Compound & Space group & Theory & Mean atomic volume [Å3/atom] \\
\hline
K1 O2 V1 & C2/m & DFT-PBEsol & 12 \\
Au5 Fe3 & Cmmm & DFT (r2SCAN) & 16 \\
Al1 Sc1 Si2 & P-3m1 & DFT (r2SCAN) & 18 \\
Al2 Cu3 Sc1 Se6 & C2 & rVV10 & 23 \\